r²SCAN+rVV10 predicts that a K(110) [Im-3m]/TiC(100) [Fm-3m] junction has a work of separation of 0.870 J/m², a shortest nearest-neighbor distance across the interface of 2.90 Å and a ΔΦ (K relative to TiC) of -2.14 eV.